Within r²SCAN, Hf2TiO6(13-1) surface (space group P21/c, No. 14) is found to have an IP of 6.88 eV.
Within r²SCAN, CaAs2O6(10-12) surface (space group P63/mcm, No. 193) is found to have an IP of 7.46 eV.
Within r2SCAN+U+rVV10, the (001) surface of NaNi2AlO6 (space group P2/m) (no spin) is found to have an IP of 6.84 eV.
Within r²SCAN, cubic perovskite RbTaO3(211) surface is found to have an IP of 6.11 eV.
Ca8Sb4H2IBr(101) surface (space group I422, No. 97) was studied in r²SCAN, where its IP equals 3.81 eV.
AgHgTeI(001) surface (space group Pmma, No. 51) was studied in r2SCAN+rVV10, where its IP equals 6.03 eV.
Within r²SCAN, LaI2Cl(110) surface (space group I4/m, No. 87) is found to have an IP of 6.79 eV.
Ta(SeO3)F3(0001) surface (space group R-3, No. 148) was studied in r2SCAN+rVV10, where its IP equals 9.50 eV.
The (2-1-16) surface of Mg2ScSbO6 (space group R-3) was studied in r²SCAN, where its IP equals 5.84 eV.
Within r²SCAN, the (110) surface of VAsO4 (space group Cmcm) is found to have an IP of 4.83 eV.
cubic antiperovskite Ca3BiN(110) surface was studied in r²SCAN, where its IP equals 2.00 eV.
Within r²SCAN, Ba3Ru2O6(O2)3(001) surface (space group C2/m, No. 12) is found to have an IP of 3.42 eV.